First-principles data

Task: estimate the PBEsol result for Pd4Se5S3 (R3) (remark: doubtful: the average over energy may be far from the value at the Fermi level itself, and can even change the other way).
Answer: electronic density of states near the Fermi level (within about 0.4 eV) 0.545 states/eV per atom

Q: What does PBE give for a neutral vacant ruthenium site (site 2 of 2) in Ru2Si (Pnma) (supercell of 24 atoms)?
A: The electronic density of states near the Fermi level (within about 0.4 eV) is 0.859 states/eV per atom.

Task: estimate the PBEsol result for indium at the cadmium position (site 2 of 3) in ordered Mg0.5Cd0.5 (P3m1) (16.7% In doping, +1.5% biaxial strain in the (0001) plane).
Answer: electronic density of states near the Fermi level (within about 0.4 eV) 0.392 states/eV per atom

Task: estimate the AM05 result for A15 niobium-germanium.
Answer: electronic density of states near the Fermi level (within about 0.4 eV) 1.133 states/eV per atom

Task: estimate the PBE result for a neutral vacant silicon site in W2CSi (P63/mmc) (supercell of 32 atoms).
Answer: electronic density of states near the Fermi level (within about 0.4 eV) 0.472 states/eV per atom

Task: estimate the PBEsol result for chlorine at the oxygen position (next to 1 Ir and 2 Pt) in PtIrO4 (Cmmm) (1 out of 16).
Answer: electronic density of states near the Fermi level (within about 0.4 eV) 0.548 states/eV per atom

Q: What does revTPSS give for Cu3Rh (Cmmm)?
A: The electronic density of states near the Fermi level (within about 0.4 eV) is 0.664 states/eV per atom.

Q: What does LDA give for Br substituting for Te (next to 3 Sb) in InSbTe3 (R3m) (16.7% Br)?
A: The electronic density of states near the Fermi level (within about 0.4 eV) is 0.315 states/eV per atom.

Q: What does PBEsol give for a substitutional iron impurity in face-centered cubic rhodium (with 3.7% iron)?
A: The electronic density of states near the Fermi level (within about 0.4 eV) is 1.339 states/eV per atom, the spin polarisation in the vicinity of the Fermi level is 5.77 %, the net spin magnetisation per cell is 2.114 μB and the largest single-site spin moment (m_max) is 2.722 μB.

Q: What does PBEsol give for ordered Hf0.5Zr0.5N (Pmma)?
A: The electronic density of states near the Fermi level (within about 0.4 eV) is 0.247 states/eV per atom.

Q: What does rev-vdW-DF2 give for MoTaS2Se2 (P-6m2) (remark: doubtful)?
A: The electronic density of states near the Fermi level (within about 0.4 eV) is 0.404 states/eV per atom.

Q: What does PBE give for germanium at the aluminum position (site 1 of 2) in ScAl3 (scandium trialuminide) (P4/mmm) (8.33% Ge doping, -1.5% biaxial strain in the (001) plane)?
A: The electronic density of states near the Fermi level (within about 0.4 eV) is 0.349 states/eV per atom.

Task: estimate the r2SCAN result for rock-salt AlAs (Fm-3m) (remark: doubtful).
Answer: electronic density of states near the Fermi level (within about 0.4 eV) 0.284 states/eV per atom

Q: What does PBEsol give for ordered PtGe0.5Si0.5 (Pmn21)?
A: The electronic density of states near the Fermi level (within about 0.4 eV) is 0.252 states/eV per atom.

Q: What does r2SCAN give for MoTiTe4 (P-6m2)?
A: The electronic density of states near the Fermi level (within about 0.4 eV) is 0.328 states/eV per atom.

Task: estimate the PBEsol result for WGeSi (Cmmm).
Answer: electronic density of states near the Fermi level (within about 0.4 eV) 0.194 states/eV per atom

Q: What does PBEsol give for manganese at the iron position in C15 Fe2Zr (1 out of 16)?
A: The electronic density of states near the Fermi level (within about 0.4 eV) is 0.899 states/eV per atom, the spin polarisation in the vicinity of the Fermi level is -8.22 %, the net spin magnetisation per cell is 24.23 μB and the largest single-site spin moment (m_max) is 1.841 μB.

Q: What does rev-vdW-DF2 give for Mo2WNbS8 (Pmm2) (remark: doubtful)?
A: The electronic density of states near the Fermi level (within about 0.4 eV) is 0.244 states/eV per atom.

Task: estimate the PBEsol result for a neutral C vacancy in Zr4CN (Cmmm) (24-atom cell).
Answer: electronic density of states near the Fermi level (within about 0.4 eV) 0.676 states/eV per atom

Q: What does LDA give for germanium at the carbon position (next to 1 Nb, 4 Ta and 1 Ti) in NbTa2TiC4 (Cmmm) (with 25% germanium)?
A: The electronic density of states near the Fermi level (within about 0.4 eV) is 0.404 states/eV per atom.

Task: estimate the PBE result for hcp cadmium.
Answer: electronic density of states near the Fermi level (within about 0.4 eV) 0.269 states/eV per atom

Task: estimate the PBEsol result for La6In2CO (P4/mmm).
Answer: electronic density of states near the Fermi level (within about 0.4 eV) 0.649 states/eV per atom

Task: estimate the PBE result for Hf2CN (P4/mmm) (remark: doubtful).
Answer: electronic density of states near the Fermi level (within about 0.4 eV) 0.228 states/eV per atom and energy of mixing ΔE_mix (reference states: HfC and HfN, both in space group Fm-3m) -59.03 meV atom⁻¹

Task: estimate the r2SCAN+rVV10 result for Zn4ZrSb2As2 (P4/mmm).
Answer: electronic density of states near the Fermi level (within about 0.4 eV) 0.255 states/eV per atom